## copper diselenide(10-10) (P63/mmc), film 9.8 angstroms in thickness
SCAN+rVV10 results
WF: 5.28 eV